Computed values

compound	symmetry	method	remark	magnetization M [μ_B/atom]
LiTaSiO5	Cc, monoclinic	r2SCAN	-	0.00
BaNdMo2O6	P4/mmm, tetragonal	PBE	4f moments left out	0.00
ScCo4B4	P42/nmc, tetragonal	PBE	-	0.00
CaCeO3	Pnma, orthorhombic	r2SCAN	-	0.00
Na2O2	P63/mmc	PBE	-	0.00
Cu2HgSiS4	Pmn21, orthorhombic	r2SCAN+rVV10	-	0.00
KCaI3	Cmcm	r2SCAN+rVV10	-	0.00
TbNiPtGe	Pna21, orthorhombic	PBE	4f moments left out	0.00
ordered Zr0.5Ti0.5F3	Fm-3m, cubic	r2SCAN	-	0.00
VAsO4	I41md, tetragonal	r2SCAN	-	0.00
CuTaO3	C2/m, monoclinic	r2SCANh	-	0.00
MnNi6AlH	P4mm	r2SCAN	the magnetic order is undecided	0.62
ordered W0.5Mo0.5Re	P4/mmm, tetragonal	PBE	-	0.00
MnV6O7	R-3	r2SCAN+U	-	0.00
Cs2LiAl3F12	P4332, cubic	r2SCAN0	-	0.00
Na3ScZrSe5	Cm	vdW-DF3-opt2	-	0.00
Nd2MgSnO6	P21/c	r2SCAN	4f moments left out	0.00
YCo4Cu	P-6m2, hexagonal	r2SCAN	-	0.98
NaLaTc2O6	R32, rhombohedral	HSE06	-	0.00
LiAuCr2O4	Cm, monoclinic	r2SCAN+U	-	0.00
KBaAu2Sb2	P-3m1, trigonal	r2SCAN+rVV10	-	0.00
Mn2CdP2	P-3m1	r2SCAN	-	0.00
TlBa2FeO5	P4/mmm, tetragonal	r2SCAN+U	-	0.00
Ba6GeN3	P63/m	r2SCAN	-	0.00
BeCO3 (beryllium carbonate)	P4122, tetragonal	PBE	-	0.00
PrSb2O4I	P4/mmm, tetragonal	PBE	4f moments left out	0.00
ε-thulium sesquisulfide	-	HSE06	4f moments left out	0.00
Na2MgBeF6	Fm-3m, cubic	PBE	-	0.00
Mg2NiN2	I4/mmm, tetragonal	PBE	-	0.00
Pr6Fe13In	I4/mcm	r2SCAN	4f moments left out; the magnetic order is undecided	0.00
AgFeCl5	P-1, triclinic	r2SCAN+rVV10	-	0.00
Li3RuRh	R3m, rhombohedral	r2SCAN	the magnetic order is undecided	0.10